Computed values

We ran r2SCAN+rVV10 on Sr4AsPCl2 in P2/m and found that its Cl 3p electron count per atom (filled states) is 5.8 and its barycentre of the filled part of the Cl 3p band referenced to the valence band edge Ev is -5.08 eV. We ran r²SCAN on CaCo2In5 in Immm and found that its density ρ is 6.96 g/cc. When Mg3In2Ga in Cmmm is calculated with r²SCAN, the closest Mg–Ga contact distance is 2.97 Å, the closest Mg–In contact distance is 3.02 Å and the shortest In–In distance is 3.15 Å. When ZnIn5Ga in C2/c is calculated with r²SCAN, the Ga 4s electron count per atom (filled states) is 1.4, the centroid of the occupied Ga 4s PDOS (EF = 0) is -5.47 eV, the Ga 4p electron count per atom (filled states) is 2.1 and the centroid of the occupied Ga 4p PDOS (EF = 0) is -3.31 eV. When NaZn2AlSe4 in I-42m is calculated with r2SCAN+rVV10, the effective mass of holes in the a–b plane is 1.1 m_0 and the mh* (∥ c) is 0.74 m_0. When SrPdAgGe2 in I-4m2 is calculated with r²SCAN, the real permittivity ε′ at 633 nm is -3.0 and the Im(ε) at 633 nm is 9.3. When ScFeP in Pnma is calculated with r²SCAN, the site-resolved magnetic moment (Sc) is -0.21 μ_B and the site-resolved magnetic moment (Fe) is 2.44 μ_B. We ran r²SCAN on K5In3F14 in P4/mnc and found that its energy above hull (E_hull) is 3 meV atom⁻¹, its atomization energy per atom is 4.05 eV/atom and its density ρ is 3.61 g/cc. We ran r²SCAN on SrPdPuO6 in P-31c and found that its effective mass of holes in the a–b plane is 30 m_0. We ran r²SCAN on Y2Cu3In5 in Ibam and found that its average Bader volume per Y atom is 18.1 Å3, its average Bader volume per Cu atom is 18.2 Å3 and its average Bader volume per In atom is 24.2 Å3. We ran r2SCAN shifted to the HSE06 gap on Cs4SrNp3O12 in Im-3m and found that its energy at which direct absorption first reaches 10 per micrometre is 3.91 eV, its direct absorption coefficient at 589 nm is 0.00 per μm and its maximum theoretical PV efficiency for a 0.5-micrometer-thick absorber (direct absorption only) is 0.6 %. We ran r2SCAN+rVV10 on Eu4OI6 in P63mc and found that its slope of Eg versus pressure is -57.7 meV/GPa, its calculated bandgap volume deformation potential αV is 1.78 eV, its calculated change in the smallest direct energy gap per unit volumetric strain is 1.75 eV, its log-log slope of magnetic moment versus volume is 0.00 and its incompressibility K is 30.8 GPa.